GaP, titanium replacing gallium (TiGa), charge 0, spin 1/2, about D2 symmetry, nucleus: Ga with 4 P at 2.35 to 2.36 Å, 3.89 Å from the atom with the most spin, mean of 4 alike
functional: HSE
remark: the isotropic part lacks core polarization
principal ⁶⁹Ga hyperfine value (smallest in size): 62.4 MHz
principal ⁶⁹Ga hyperfine value (middle in size): 62.6 MHz
principal ⁶⁹Ga hyperfine value (largest in size): 70.4 MHz